Simulation summary

- rutile GeO2 (P42/mnm) doped with F on 1.04% of the O sites (7.5×10²⁰ cm⁻³), periodic dopants in charge state q = 0, undoped lattice parameters from r2SCAN: DFT (r2SCAN) (remark: the same calculation in HSE06 missed its lab check) change from spin-orbit coupling in the optical effective mass (undoped host with as many electrons in rigid bands) 0.0 %
- Si3Ge:As (P-4m2, [As] = 1.9×10²⁰ cm⁻³, 0.521% of Si sites), ordered alloy, periodic neutral dopants, site beside 2 Si and 2 Ge, undoped r2SCAN lattice, site symmetry mm2: DFT (r2SCAN) (remark: the same calculation in HSE06 missed its lab check; another form is close in energy, and other methods may prefer it) change from spin-orbit coupling in the optical effective mass (undoped host with as many electrons in rigid bands) 0.0 %
- Zn2SnO4 (P4122) doped to 1.5×10²¹ cm⁻³ with Cl on the O sublattice (3.12% of sites), periodic array of neutral dopants, site beside 3 Zn and 1 Sn, at the undoped r2SCAN lattice, site symmetry 1: DFT (r2SCAN) (remark: the same calculation in HSE06 missed its lab check) change from spin-orbit coupling in the optical effective mass (undoped host with as many electrons in rigid bands) 0.0 %